Computed values

Calculations on a Cl atom (in Cl4W; bonded to W; one of 2 alike) of the adsorbed product of the step WCl5 → WCl4* + Cl* on bare Al(111) (coverage 0.91 per nm²) with RPBE ΔSCF on r2SCAN+rVV10 geometries (remark: not checked against measurements; the product may have lower forms) yield a core-level Cl 2p3/2 binding-energy shift (relative to Cl bonded to H in gaseous HCl, after adding the adsorbate-free surface's work function) of -5.18 eV.
With PBE0-D3(BJ)//ωB97X-D3(BJ), we obtain for the reactant complex of the gas-phase reaction Mo(MeCp)(CO)2(NO) + Si(NH2)4 → Mo(NHSi(NH2)3)(CO)2(NO) + MeCpH (singlet; second reactant: a molecular model of an amino group; surface modeled: silicon nitride; MeCpH: 1-methylcyclopentadiene) (remark: not checked against measurements) an enthalpy at 298 K relative to the separated reactants of -23.9 kJ/mol.
Calculations on HfO2:Mg (Pca2₁, 3.12% cation-site substitution, 1.56% of O sites vacant for charge balance) (film constrained in plane to the (001) net of the polar phase, biaxially strained by +2%, own lowest-energy orientation, alloy modeled by one Hf31MgO63 SQS) with r2SCAN+rVV10 yield an effective coordination number of Mg of 5.2, a mean bond length of Mg of 2.100 Å, an effective coordination number of Hf of 6.6, a mean bond length of Hf of 2.135 Å, an effective coordination number of O of 3.4 and a mean bond length of O of 2.134 Å.
With r2SCAN+rVV10, we obtain for a surface Ti atom (bonded to 8 Si, and to Cl of the adsorbate; 0.1 Å above the adsorbate-free surface's top heavy atom; one of 2 alike) beside intact adsorbed WCl5 on bare C54-TiSi2(001) (coverage 0.64 per nm²) (remark: the thin slab distorts; the surface is metastable, as it has a lower form; at best metastable, as a reacted form is lower) a shortest bond length Ti-Si of 2.60 Å, a longest bond length Ti-Si of 2.84 Å and a bond length Ti-Cl (to the adsorbate) of 2.64 Å.
With rev-vdW-DF2, we obtain for the band of the up-and-down vibration of H bonded to three Ru (one mode per cell) at the reacting site before the step C5H5* + H* → CpH (earlier: CpH dissociates at a bond to H) on bare Ru(0001) surface (lateral cell size 1.0 nm²) (remark: such values missed their lab check in r2SCAN+rVV10) a harmonic wavenumber of 1147 cm-1.
Calculations on an ordered monolayer of the alkene C6H12 (Ge-H* + R-CH=CH2 → Ge-CH2CH2R*, R = butyl) on H-terminated Ge(111) (one H per surface Ge atom) (packing density 4.81 molecules/nm², 2 per supercell) with rev-vdW-DF2 (remark: this kind of calculation missed its lab check; such changes were mostly too negative) yield a change in work function on coating (the step in the vacuum level, with no band bending) of -0.87 eV.
With HSE06, we obtain for a defect pair of Ta substituting for Hf and S substituting for O in monoclinic hafnium oxide (most stable geometry for each charge state) (remark: not checked against measurements) a change in formation energy at a hydrostatic volume change of -1.5% (charge +1, Fermi level at the valence band top) of 3 meV, a change in formation energy at a hydrostatic volume change of +1.5% (charge +1, Fermi level at the valence band top) of -45 meV, a change in formation energy at -2% biaxial strain in the (001) plane (charge +1, Fermi level at the valence band top) of 362 meV, a change in formation energy at +2% biaxial strain in the (001) plane (charge +1, Fermi level at the valence band top) of -388 meV, a change in formation energy at -1% strain under uniaxial stress along [100] (charge +1, Fermi level at the valence band top) of -41 meV and a change in formation energy at +1% strain under uniaxial stress along [100] (charge +1, Fermi level at the valence band top) of 30 meV.
Calculations on the protonolysis reaction CoCl2(g) + HCOOH(g) → Co(HCOO)Cl(g) + HCl(g) with PW6B95-D3(BJ)//ωB97X-D3(BJ) (remark: the same calculation in ωB97M-V missed its lab check on transition metals' reaction enthalpies) yield a reaction enthalpy at 298 K of 0.1 kJ/mol.